Computed values

When Pd$_{2}$CuAl$_{3}$ (#164) is calculated with PBEsol, the lowest zone-centre optic mode frequency (negative when imaginary) is 90.42 1/cm, the phonon-limited basal-plane resistivity at 300 K is 6.835 uOhm cm, the phonon-limited electrical resistivity ρ$_{c}$ at 300 K is 9.848 uOhm cm, the λ$_{e}$-ph is 0.289 and the average distance an electron travels between collisions at 300 K is 17.87 nm.
We ran SevenNet-0 (machine-learned potential) on BaLaTe$_{2}$ (#166) ((0001) in-plane biaxial strain of +2%, no out-of-plane cell relaxation) and found that its lowest zone-centre optic mode frequency (negative when imaginary) is 50.74 1/cm.